formula, symmetry, system, method, gap of the paramagnet by DMFT [eV], paramagnet's largest lasting local moment along one axis by DMFT [μB], largest instantaneous local moment along one axis by DMFT [μB]
ZnNiRhO4, Imma, "double counting: following, bands: pbesol, kelvin: 600", "PBEsol+DMFT at 600 K, paramagnetic", 0.2, 1.82, 1.87